monoclinic Co₃RhTe₈ (C2/m) by r2SCAN+rVV10 => spectral position of the reflectivity minimum 740 nm, minimum reflectance of the dip 49 %